Calculated properties

Formula; Case; Method; Remark; Thermodynamic threshold (T = 0 K) [eV]
gas-phase dissociative electron attachment e⁻ + norbornadiene → C7H7 (SMILES C1=CC2C=C[C]1C2) + H⁻; parent molecule: bicyclo[2.2.1]hepta-2,5-diene; ωB97M-V//ωB97X-D3(BJ); not checked against measurements; 3.90
gas-phase As(SH)2⁺ production via e⁻ + As(SH)3 → As(SH)2⁺ + SH + 2e⁻; -; B2GP-PLYP-D3(BJ)//ωB97X-D3(BJ); not checked against measurements; 9.79
gas-phase dissociative ionization e⁻ + IrCp(cod) → Ir(cod) + Cp⁺ + 2 e⁻; cod: 1,5-cyclooctadiene; B2GP-PLYP-D3(BJ)//ωB97X-D3(BJ); not checked against measurements; 13.40
CrI⁺ + I + 2e⁻ channel in electron ionization of gaseous CrI2; -; r2SCAN-D4//ωB97X-D3(BJ); "not checked against measurements; includes a large, rough spin-orbit shift"; 10.43
the gas-phase dissociative ionization e⁻ + AsH(OH) → AsH⁺ + OH + 2 e⁻; -; B2GP-PLYP-D3(BJ)//ωB97X-D3(BJ); not checked against measurements; 12.73
electron-induced loss of a singly charged chlorine cation from gas-phase PCl3 leaving neutral PCl2 and 2 free electrons; -; B2GP-PLYP-D3(BJ)//ωB97X-D3(BJ); not checked against measurements; 16.07
NO⁻ + Co DEA channel of gaseous Co(NO); -; PBE0-D3(BJ)//ωB97X-D3(BJ); "not checked against measurements; the double hybrid and the other functionals disagree; a ground state's spin is unsure; lacks the spin-orbit correction"; 1.11
gas-phase dissociative electron attachment e⁻ + Si(OH)3(OEt) → Si(OH)3⁻ + OEt; -; B2GP-PLYP-D3(BJ)//ωB97X-D3(BJ); "not checked against measurements; a structure keeps a stray imaginary mode"; 4.04
gas-phase dissociative ionization e⁻ + WCp → W⁺ + Cp + 2 e⁻; -; CCSD(T)//ωB97X-D3(BJ); "not checked against measurements; a large triples correction; a ground state's spin is unsure; a structure keeps a stray imaginary mode"; 11.07
OH⁺ + ZrF(OH)2 + 2e⁻ fragmentation channel of gas-phase ZrF(OH)3 under electron impact; -; PBE0-D3(BJ)//ωB97X-D3(BJ); not checked against measurements; 18.23
SiClBr2⁺ + Br + 2e⁻ channel in electron ionization of gaseous SiClBr3; -; r2SCAN-D4//ωB97X-D3(BJ); not checked against measurements; 11.49
the gas-phase ion-pair formation e⁻ + MeCpH → MeCp⁺ + H⁻ + e⁻; parent molecule: 1-methylcyclopentadiene; CCSD(T)//ωB97X-D3(BJ); "not checked against measurements; a ground state's spin is unsure"; 10.81
gas-phase ion-pair formation e⁻ + ZnCl(Me-amd) → ZnCl⁻ + Me-amd⁺ (rearranged) + e⁻; Me-amd: N,N'-dimethylacetamidinato; PBE0-D3(BJ)//ωB97X-D3(BJ); not checked against measurements; 9.70
the gas-phase dissociative electron attachment e⁻ + RuCl2 → RuCl⁻ + Cl; -; PBE0-D3(BJ)//ωB97X-D3(BJ); not checked against measurements; 2.67
gas-phase ion-pair formation e⁻ + GaH2(OSiMe3) → GaH2⁺ + OSiMe3⁻ + e⁻; -; r2SCAN-D4//ωB97X-D3(BJ); not checked against measurements; 8.94
reaction SiF3Br(g) + e⁻ → SiF2Br(g) + F⁻(g); -; r2SCAN-D4//ωB97X-D3(BJ); not checked against measurements; 3.36
the gas-phase dissociative electron attachment e⁻ + AcOH → CH3CO⁻ + OH; parent molecule: acetic acid; CCSD(T)//ωB97X-D3(BJ); not checked against measurements; 4.20
reaction ZnCl(O2CH)(g) + e⁻ → Zn(O2CH)(g) + Cl⁻(g); -; CCSD(T)//ωB97X-D3(BJ); not checked against measurements; 0.96
electron-induced loss of a singly charged sulfur cation from gas-phase WSCl4 leaving neutral WCl4 and 2 free electrons; -; r2SCAN-D4//ωB97X-D3(BJ); not checked against measurements; 14.64
gas-phase Co(PF3)2⁺ production via e⁻ + Co(PF3)3 → Co(PF3)2⁺ + PF3 + 2e⁻; -; B2GP-PLYP-D3(BJ)//ωB97X-D3(BJ); "not checked against measurements; spin-contaminated"; 8.70
CF3⁺ + MoCl5 + 2e⁻ fragmentation channel of gas-phase Mo(CF3)Cl5 under electron impact; -; ωB97M-V//ωB97X-D3(BJ); not checked against measurements; 9.19
the gas-phase dissociative electron attachment e⁻ + SiCl2(OEt) → SiCl2⁻ + OEt; -; r2SCAN-D4//ωB97X-D3(BJ); "not checked against measurements; a structure keeps a stray imaginary mode"; 1.76
the gas-phase dissociative electron attachment e⁻ + MoCpMe → MoCp⁻ + CH3; -; ωB97M-V//ωB97X-D3(BJ); not checked against measurements; 2.09
the gas-phase dissociative ionization e⁻ + SiHFBr2 → SiHFBr⁺ + Br + 2 e⁻; -; ωB97M-V//ωB97X-D3(BJ); not checked against measurements; 11.86
the gas-phase dissociative electron attachment e⁻ + Mo(NtBu)(NH2) → Mo(NtBu) + NH2⁻; -; r2SCAN-D4//ωB97X-D3(BJ); "not checked against measurements; a ground state's spin is unsure"; 3.76
gas-phase SiH3⁺ production via e⁻ + SiH3(OH) → SiH3⁺ + OH + 2e⁻; -; B2GP-PLYP-D3(BJ)//ωB97X-D3(BJ); not checked against measurements; 13.22
the gas-phase dissociative ionization e⁻ + BCl2(NEtMe) → BCl2 + NEtMe⁺ (rearranged) + 2 e⁻; -; ωB97M-V//ωB97X-D3(BJ); not checked against measurements; 10.59
gas-phase ion-pair formation e⁻ + ZrCl4(PMe3) → ZrCl4⁻ + PMe3⁺ + e⁻; -; ωB97M-V//ωB97X-D3(BJ); not checked against measurements; 7.12
the gas-phase ion-pair formation e⁻ + YCl2(NCO) → YCl(NCO)⁺ + Cl⁻ + e⁻; -; r2SCAN-D4//ωB97X-D3(BJ); not checked against measurements; 8.13
gas-phase ion-pair formation e⁻ + MeNH2 → CH3⁺ + NH2⁻ + e⁻; parent molecule: methylamine; r2SCAN-D4//ωB97X-D3(BJ); not checked against measurements; 12.85
gas-phase dissociative ionization e⁻ + Ta(NtBu)(NEt2) → Ta(NtBu)⁺ + NEt2 + 2 e⁻; -; r2SCAN-D4//ωB97X-D3(BJ); "not checked against measurements; a ground state's spin is unsure"; 10.38
gas-phase dissociative electron attachment e⁻ + SnMe3(SiH3) → SnMe2(SiH3) + CH3⁻; -; ωB97M-V//ωB97X-D3(BJ); not checked against measurements; 2.85